First-principles data

Q: What does MACE-MPA-0 (machine-learned potential) give for Cu4RuTa (F-43m, #216)?
A: The formation energy from the elements is -0.02 eV/atom.